DFT results

SevenNet-l3i5 (machine-learned potential) gives Ca₂Ni₃As [R3̄m, rhombohedral] a shear modulus (Hill average) of 42.53 GPa, a Young's modulus (Hill average) of 112.0 GPa, an elastic constant C11 of 169.2 GPa, an elastic constant C12 of 67.99 GPa, an elastic constant C13 of 71.26 GPa and an elastic constant C33 of 157.9 GPa.

r²SCAN gives AlInN₂ [P4̄m2, tetragonal] (uniaxial [100] strain of +2%) a lowest optical phonon at the zone centre (negative if imaginary) of 212.3 cm⁻¹, a mean electronic relative permittivity of 5.707 and a long-wavelength refractive index (mean over directions) of 2.389.

MN15 predicts that Ga₂Al₂As₃Sb [Cmm2, orthorhombic] (uniaxial [010] strain of +3%) has a volume of 24.4 Å³/atom.

LDA gives ZrPd₂ [I4/mmm, tetragonal] a density of states within about 0.2 eV of the Fermi level of 0.624 states/eV per atom and a mean Fermi velocity of 3.759 10⁵ m/s.